breyite (CaSiO3) (P-1): calculated and measured properties

Static dielectric constant
- calculated, r²SCAN: 8.6
- lab: 6 (wollastonite, at 10 kHz)
- lab: 6.6 (wollastonite, ceramic, at 1 MHz)
- lab: 6.57 (wollastonite, 60 Hz, 250 mesh powder in liquid, powder in dielectric liquid)
- lab: 6.17 (wollastonite, 293 K)

Longitudinal speed of sound
- calculated, r²SCAN: 6.75 km/s
- lab: 7.48 km/s (wollastonite)

Transverse speed of sound
- calculated, r²SCAN: 3.74 km/s
- lab: 4.26 km/s (wollastonite)

Debye temperature
- calculated, r²SCAN: 534 K
- lab: 594 K (wollastonite, from elastic constants)

Density
- calculated, r2SCAN+rVV10: 3.12 g/cm³
- calculated, r²SCAN: 3.08 g/cm³
- calculated, HSE: 3.04 g/cm³
- lab: 2.909 g/cm³ (wollastonite, at STP)
- lab: 2.91 g/cm³ (wollastonite)
- lab: 2.915 g/cm³ (wollastonite, triclinic)